{"formula": "Pd1 Rh3(110) surface", "sg": "P4/mmm", "case": "slab thickness = 5.7 Å", "xc": "HSE", "work function [eV]": 4.98}
{"formula": "Zr3Mn2Au", "sg": "P4/mmm", "case": "(110) surface, 6.7 Å film", "xc": "r²SCAN", "remark": "doubtful", "work function [eV]": 3.96}
{"formula": "Co1 Ge1 Ni1 Zn1(110) surface", "sg": "F-43m", "case": "slab thickness = 8.1 Å", "xc": "BEEF-vdW", "work function [eV]": 4.95}
{"formula": "Bi5 In1 Mg6(010) surface", "sg": "P-1", "case": "slab thickness = 13.1 Å", "xc": "BEEF-vdW", "work function [eV]": 4.25}
{"formula": "Si3C2Ge", "sg": "Cm", "case": "(010) surface, 9.3 Å film", "xc": "vdW-DF3-opt2", "work function [eV]": 4.66}
{"formula": "LaYAgZn", "sg": "P4mm", "case": "(110) surface, 10.2 Å film", "xc": "r²SCAN+SOC", "work function [eV]": 3.20}
{"formula": "GdPtSi", "case": "(110) film, about 7 Å thick", "xc": "HSEsol", "work function [eV]": 3.90}
{"formula": "Ge1 Ni6 Te2(100) surface", "sg": "I4mm", "case": "slab thickness = 3.7 Å", "xc": "optPBE-vdW", "work function [eV]": 4.71}
{"formula": "ordered Hf0.5Zr0.5SSe", "case": "Bi dopant on a Zr site in a sheet, with 16.7% bismuth", "xc": "mBEEF", "work function [eV]": 6.72}
{"formula": "C14 Be2Re(10-10) surface", "case": "slab thickness = 11.3 Å", "xc": "HSE", "work function [eV]": 4.62}
{"formula": "Au2 Ca1 Mg1", "case": "(10-10) slab, film thickness ~9 Å, plane indexed on the ordered lattice, Zn replacing the outermost Au atoms", "xc": "HSE", "work function [eV]": 3.40}
{"formula": "TaAs2", "sg": "I4/mmm", "case": "(001) surface, 8.5 Å film", "xc": "optB88-vdW", "work function [eV]": 4.98}
{"formula": "Co3 Fe4(100) surface", "sg": "I4/mmm", "case": "slab thickness = 5.6 Å", "xc": "GGA-PBEsol", "work function [eV]": 4.13}
{"formula": "Ag1 Au3 Sc2", "case": "(110) slab, around 12 angstroms thick, outermost silver swapped out for copper", "xc": "GGA-PBEsol", "work function [eV]": 4.22}
{"formula": "Ge2 Y1 Zn2(001) surface", "sg": "Cmcm", "case": "slab thickness = 6.0 Å", "xc": "r²SCAN", "work function [eV]": 4.19}
{"formula": "O4 Ti1 V1", "case": "(010) slab, t_film ≈ 8 Å, surface ∥ parent {100}_tet, Se replacing the outermost O", "xc": "GGA-PBEsol", "work function [eV]": 4.82}